DFT results

| formula | space group | case | method | volume per atom [Å³/atom] |
|---|---|---|---|---|
| α-nitrogen | Pa-3, cubic | P213 before optimization | vdW-DF-cx | 21 |